PBEsol+DMFT predicts that B2 RuGa (space group Pm-3m) has a calculated band gap E_g of 0.00 eV.
DFT (PBEsol) predicts that Fr₄Mg₂Se₃O (space group Cm) has a conduction-band effective mass of 0.21 mₑ.
MACE-MPA-0 (machine-learned potential) predicts that Bi₃TiAl₂O₉ (space group P3̄m1) has a cell volume per atom of 11.5 A^3/atom.
HSE06 hybrid DFT gives Sn₅C₄O (space group Immm) (+1.5% biaxial strain in the (001) plane) a calculated band gap E_g of 0.00 eV.